Calculated properties

Q: What does r²SCAN give for a N-on-C substitution neighboring an O-on-C substitution in 4H-SiC (hexagonal and quasi-cubic C sites, net spin 1 μB at charge 0 and 0 μB at charge -1, metastable configuration at charge -1) (remark: one charge is never the lowest (negative U); one charge would lose its carrier to a band; this method missed its lab check)?
A: The (0/-) acceptor level above the valence band is 2.69 eV and the (0/-) acceptor level below the conduction band is -0.09 eV.

Task: estimate the HISS result for Ga on a lattice site neighboring Sn on a lattice site in diamond cubic Si (spin-polarized, total moment 0 μB at charge state +1 and 1 μB at charge state 0) (remark: one charge would lose its carrier to a band; this method missed its lab check).
Answer: (+/0) donor level above the valence band -0.07 eV and (+/0) donor level below the conduction band 1.49 eV

Task: estimate the HSE06 result for a P-on-Si substitution neighboring H in an interstitial position in alpha-quartz SiO$_{2}$ (total spin moment of 1 μB in the -1 charge state and 0 μB in the -2 charge state, with a metastable structure in the -1 charge state) (remark: one charge is never the lowest (negative U); the pair isn't bound at some charges).
Answer: (-/2-) double acceptor level above the valence band 4.84 eV and (-/2-) double acceptor level below the conduction band 2.98 eV

Q: What does r²SCAN+rVV10 with HSE06 band edges give for a Ti-on-Sb substitution in antimonselite (Sb$_{2}$Se$_{3}$) (4c site, 5-fold coordinated by selenium, average site–Se distance 2.84 Å) (remark: a lower state may be missing; less sure for a partly filled d or f shell; this method missed its lab check)?
A: The (+/0) donor level above the valence band is 1.16 eV and the (+/0) donor level below the conduction band is 0.25 eV.

Task: estimate the rev-vdW-DF2 result for substitutional Se on the S sublattice next to an adjacent V_S in the same S sublayer of unsupported monolayer 2H-MoS$_{2}$ (remark: such values missed their lab check).
Answer: (0/-) acceptor level above the valence band 1.59 eV, (0/-) acceptor level below the conduction band 0.14 eV and Fermi-level position of the 0/-1 charge-state transition, with the vacuum level as zero -4.57 eV

Task: estimate the r²SCAN with HSE06 band edges result for a Pb-on-Ca substitution in fluorite CaF$_{2}$ (remark: spin-orbit coupling matters here, and is left out; the host's gap may be too narrow).
Answer: (0/2-) transition level above the valence band 8.41 eV and (0/2-) transition level below the conduction band 1.04 eV

Task: estimate the r²SCAN result for a S-on-O substitution neighboring a Sc-on-Hf substitution in baddeleyite-type HfO$_{2}$ (lowest-energy configuration for each charge state) (remark: not checked against measurements).
Answer: (+/-) transition level above the valence band 1.56 eV, linear pressure coefficient of ε(+1/-1) − E$_{VBM}$ -2 meV/GPa and pressure dependence of the (+1/-1) level depth below E$_{C}$, d(E$_{C}$ − E$_{T}$)/dP 7 meV/GPa

Task: estimate the DD-r²SCAN result for a Hf-on-Al substitution neighboring H in an interstitial position in corundum (Al$_{2}$O$_{3}$) (total spin moment of 1 μB in the -1 charge state and 0 μB in the -2 charge state, with a metastable structure in the -1 charge state).
Answer: (-/2-) double acceptor level above the valence band 8.08 eV and (-/2-) double acceptor level below the conduction band 2.07 eV

Task: estimate the HSE06 result for a Sb-on-Sn substitution neighboring the Sn vacancy in rutile SnO$_{2}$ (lowest-energy configuration for each charge state) (remark: not checked against measurements).
Answer: (2-/3-) triple acceptor level above the valence band 2.12 eV, linear pressure coefficient of ε(-2/-3) − E$_{VBM}$ 8 meV/GPa and pressure dependence of the (-2/-3) level depth below E$_{C}$, d(E$_{C}$ − E$_{T}$)/dP 47 meV/GPa

Q: What does DD-RSH-CAM give for B on O's site in ZrSiO4 (space group I41/amd) (remark: a charge may not be stable)?
A: The (3+/2+) triple donor level above the valence band is 4.78 eV, the (3+/2+) triple donor level below the conduction band is 3.21 eV, the (2+/+) double donor level above the valence band is 4.88 eV and the (2+/+) double donor level below the conduction band is 3.12 eV.

Task: estimate the r²SCAN result for a Sc-on-Al substitution neighboring H in an interstitial position in wurtzite AlN (space group P6$_{3}$mc) (total spin moment of 0 μB in the +1 charge state and 1 μB in the 0 charge state, with a metastable structure in the +1 charge state) (remark: one charge is never the lowest (negative U); this method missed its lab check).
Answer: (+/0) donor level above the valence band 3.11 eV and (+/0) donor level below the conduction band 1.80 eV

Q: What does r²SCAN give for B on N's site in h-BN (space group P63/mmc) (net spin 1 μB at charge +1 and 0 μB at charge 0) (remark: this method missed its lab check)?
A: The (+/0) donor level above the valence band is 0.26 eV and the (+/0) donor level below the conduction band is 4.52 eV.

Q: What does HSE06 give for Cr in an interstitial position in ordered In$_{0.25}$Al$_{0.75}$P (space group P-43m) (alloy with ordered site occupancies) (remark: a lower state may be missing; a less sure level; less sure for a partly filled d or f shell; a charge may not be stable; the host's gap may be too narrow; this method missed its lab check)?
A: The (2+/+) double donor level above the valence band is 0.23 eV and the (2+/+) double donor level below the conduction band is 2.17 eV.

Q: What does r²SCAN give for an As-on-Ga antisite defect neighboring a C-on-As substitution in zinc blende GaAs (lowest-energy configuration for each charge state)?
A: The (0/-) acceptor level above the valence band is 0.75 eV, the linear pressure coefficient of ε(0/-1) − E$_{VBM}$ is 25 meV/GPa and the pressure dependence of the (0/-1) level depth below E$_{C}$, d(E$_{C}$ − E$_{T}$)/dP is 86 meV/GPa.

Task: estimate the G₀W₀@r²SCAN + r²SCAN relaxation energies result for Nb on C's site in Si2CN4 (space group Aea2) (remark: less sure for a partly filled d or f shell; a charge may not be stable; the host's gap may be too narrow; not converged with the cell's size; not checked against measurements).
Answer: (+/0) donor level above the valence band 3.78 eV and (0/-) acceptor level above the valence band 3.97 eV

Q: What does r²SCAN+rVV10 + SOC give for the Y_Mo-V_Te defect pair in a free-standing 2H-MoTe$_{2}$ monolayer (remark: such values missed their lab check)?
A: The (+/0) donor level above the valence band is -0.26 eV, the (+/0) donor level below the conduction band is 1.30 eV, the Fermi-level position of the +1/0 charge-state transition, with the vacuum level as zero is -5.21 eV, the (0/-) acceptor level above the valence band is 0.43 eV, the (0/-) acceptor level below the conduction band is 0.61 eV and the Fermi-level position of the 0/-1 charge-state transition, with the vacuum level as zero is -4.52 eV.

Q: What does HSE06 on r²SCAN geometries give for a single Ir impurity atom in amorphous BN with sp² bonding (average of the lowest-energy sites of the cells) (remark: not checked against measurements; the glass is a bond-switching model; the guest binds to a flaw of the glass in some cells)?
A: The (+/0) donor level above the valence band is 1.18 eV and the (0/-) acceptor level above the valence band is 1.89 eV.

Task: estimate the HSE06 result for a Cl-on-P substitution in ordered In$_{0.5}$Al$_{0.5}$P (space group P-4m2).
Answer: (2+/0) transition level above the valence band 1.28 eV and (2+/0) transition level below the conduction band 0.99 eV

Task: estimate the HSE06 result for a S-on-P substitution neighboring the In vacancy in zinc blende InP (lowest-energy configuration for each charge state).
Answer: (-/2-) double acceptor level above the valence band 0.70 eV, linear pressure coefficient of ε(-1/-2) − E$_{VBM}$ -32 meV/GPa and pressure dependence of the (-1/-2) level depth below E$_{C}$, d(E$_{C}$ − E$_{T}$)/dP 121 meV/GPa

Task: estimate the G₀W₀@r²SCAN + r²SCAN relaxation energies result for Au in an interstitial position in trigonal LiNbO$_{3}$ (remark: a lower state may be missing; spin-orbit coupling matters here, and is left out; less sure for a partly filled d or f shell; an unsure finite-size correction; the host's gap is unsure; the guest may have taken a host atom's site; not converged with the cell's size; not checked against measurements).
Answer: (5+/3+) transition level above the valence band 1.78 eV

Q: What does r²SCAN give for a Ta-on-Ga substitution in zinc blende GaP (spin-polarized, total moment 1 μB at charge state +1 and 2 μB at charge state 0) (remark: this method missed its lab check)?
A: The (+/0) donor level above the valence band is 0.55 eV and the (+/0) donor level below the conduction band is 1.30 eV.

Task: estimate the DD-r²SCAN result for Hf on La's site next to Sr on La's site in hexagonal La2O3 (space group P-3m1) (in its lowest form at each charge) (remark: not checked against measurements).
Answer: (-/2-) double acceptor level above the valence band 5.56 eV

Q: What does dielectric-dependent range-separated hybrid r²SCAN give for substitutional Se on one S site with an adjacent S vacancy on the opposite side of free-standing monolayer 2H-WS$_{2}$ (remark: such values missed their lab check)?
A: The (0/-) acceptor level above the valence band is 2.29 eV, the (0/-) acceptor level below the conduction band is 0.64 eV and the Fermi-level position of the 0/-1 charge-state transition, with the vacuum level as zero is -4.14 eV.

Task: estimate the HSE06 result for a Pt-on-Sc substitution in ordered Sc$_{0.125}$Al$_{0.875}$N (space group Cm) (alloy with ordered site occupancies) (remark: spin-orbit coupling matters here, and is left out; less sure for a partly filled d or f shell; the host's gap may be too narrow).
Answer: (-/2-) double acceptor level above the valence band 3.70 eV, (-/2-) double acceptor level below the conduction band 1.64 eV, (2-/3-) triple acceptor level above the valence band 4.31 eV and (2-/3-) triple acceptor level below the conduction band 1.03 eV